crystal	space group	functional	formation enthalpy [eV per atom]
Hf2IrRh	Fm-3m	r²SCAN	-0.94
HfMoSn2S8	C2/m, No. 12	TM	-0.77